According to r2SCAN, CaMn2Sn2 [I4/mmm] (remark: not the ground state) has a magnetic moment of 1.4 μB/atom. At the r2SCAN level, UPd4Al [F-43m] (remark: doubtful: a missing or small moment may come from starting with too little spin, or none) shows a DOS near E$_{F}$ (about ±0.2 eV) of 1.836 states/eV per atom. According to rVV10, orthorhombic Ga$_{2}$B$_{4}$N$_{3}$As$_{3}$ [Amm2] has a formation energy from the elements of 0.1 eV atom⁻¹. According to r2SCAN, Fe7Rh3PdNi3 [P4mm] (remark: doubtful: it relaxed to a cell whose proportions differ from the given one's by over 8%) has a magnetic moment of 2.0 μB/atom.